Experimentally, SiO2 (phase not stated) has an electron affinity of 0.9 eV. r2SCAN+D4 gives a (100)-oriented surface of low cristobalite (silicon(IV) oxide) (10.1 Å film) an electron affinity of 4.48 eV.

PBEsol predicts that PdNi3 in P21/m has a theoretical band gap of 0.00 eV.

PBE gives neutral N in an interstitial position in cuprostibite (dicopper antimonide) (24-atom cell) a density of states within about 0.4 eV of the Fermi level of 0.329 states/eV per atom.

LDA gives Li8Cd4Sn3Pd in Pm-3m (remark: doubtful: it includes the strain energy of another functional's geometry) a formation energy of -0.38 eV per atom.

r2SCAN+rVV10 predicts that a (100) surface slab of LaNi2Si2 (about 8 Å thick (on the ordered crystal's own axes), with Ca for the outermost La) has a work function of 4.17 eV.

PBE gives a substitutional In impurity at the Ge site in ordered Si0.75Ge0.25C in No. 215 (1 in 4) a lattice constant a of 4.466 Å, a mean distance from the doped site to its 4 nearest neighbours of 2.152 Å and a change in volume per atom of 2.141 %.

PET-OMat-S (machine-learned potential) gives a neutral Sc-on-In antisite in ScInGaAlN4 in P2/m (32-atom cell, from the pure elements) a formation energy of -4.65 eV.

PW91 gives a (110)-oriented surface of ScNbGa2 in No. 123 (4.1 Å film) a density of states within about 0.2 eV of the Fermi level of 0.818 states/eV per atom.

PET-OMat-S (machine-learned potential) gives SnSi2Ge3 in No. 44 an elastic Debye temperature of 343.8 K.

PBE gives a neutral P-on-Se antisite defect in YPbPSe in No. 123 (32-atom cell) a mean outward shift of the defect site's first shell of neighbours of -0.113 Å and a largest shift of a host atom of 0.120 Å.

LDA predicts that a (010)-oriented surface of GeSi2N4 in No. 11 (5.9 Å film) has a surface energy of 2.74 J/m².

Measurements on bulk MgO (magnesia, Fm-3m) find a band gap of 7.8 eV. PBE gives the (001) surface of MgO in Fm-3m (17.0 Å film) a theoretical band gap of 3.64 eV.

PBE+U predicts that a (110)-oriented surface of tetragonal zircon bismuth vanadium tetraoxide (5.2 Å film) has an electron affinity of 4.33 eV.

PBE predicts that a (001)-oriented surface of tetragonal moly disilicide (11.7 Å film) (remark: doubtful: it includes the strain energy of another functional's geometry) has a surface energy of 2.35 J/m².

HSE06@PBE predicts that MgPbSeTe in R3m has a theoretical band gap of 0.90 eV.

PBEsol predicts that spinel dizinc stannate in No. 227 has a shear modulus (Hill average) of 48.31 GPa, a Young's modulus (Hill average) of 132.2 GPa, an elastic constant C11 of 201.2 GPa, an elastic constant C12 of 150.0 GPa, an elastic constant C44 of 73.83 GPa and a Poisson's ratio (Hill average) of 0.368.

MS2 predicts that a substitutional Hf impurity at the Zr site in ZrNb2CN2 in No. 12 (1 in 5) (remark: doubtful: it includes the strain energy of another functional's geometry) has a substitution energy of -0.08 eV.

PBE gives Al3BP4 in Cm a volume of 18.5 Å³ per atom.

PBE predicts that W6CoIr in Pm-3 has a density of states within about 0.4 eV of the Fermi level of 1.102 states/eV per atom, a spin polarisation near the Fermi level of -5.37 % and a largest spin moment on one atom of 0.741 μB.

PET-OMat-S (machine-learned potential) gives Ta2TiVSe8 in No. 12 a bulk modulus of 59 GPa.

PET-OMat-S (machine-learned potential) gives ordered Sc0.8In0.2N in No. 87 a volume of 11.8 Å³ per atom.

PBE predicts that a (001) surface slab of RuPt4 (about 14 Å thick ({110} on the underlying cubic axes), with Au for the outermost Pt) has a work function of 4.57 eV.

LDA gives Na2LiSb in No. 186 a bulk modulus of 21 GPa.

PBE predicts that InAl2GaO6 in No. 146 has an elastic Debye temperature of 655.9 K.

SevenNet-0 (machine-learned potential) predicts that the (110) surface of rutile HfO2 in P42/mnm (6.8 Å film) has a surface energy of 0.83 J/m².

PET-OMAD-S (machine-learned potential) predicts that a (11-20)-oriented surface of ordered Ta0.5Nb0.5N in No. 187 (7.4 Å film) has a surface energy of 2.57 J/m².

LDA gives a (001) film of YN (about 7 Å thick) an electron affinity of 3.43 eV.

rev-vdW-DF2 predicts that ordered Cd0.25Zn0.75Te in No. 6 (remark: doubtful: it includes the strain energy of another functional's geometry) has a formation energy of -0.39 eV per atom.

PW91 predicts that a (001) film of CoAl5 (about 13 Å thick ({111} on the underlying cubic axes), with Ga for the outermost Al) has a density of states within about 0.2 eV of the Fermi level of 0.472 states/eV per atom.

PBE gives B2NP in R3m a transverse speed of sound in a polycrystal of 7.651 km/s and an elastic Debye temperature of 1211 K.

PBEsol predicts that a (010)-oriented surface of Pt2Mo-type VNi2 (5.3 Å film) has a density of states within about 0.2 eV of the Fermi level of 1.712 states/eV per atom.

PBE+D3(BJ) predicts that a (11-20)-oriented surface of calcium subnitride (Ca2N) in No. 166 (5.4 Å film) (remark: doubtful: it includes the strain energy of another functional's geometry) has a surface energy of 1.05 J/m².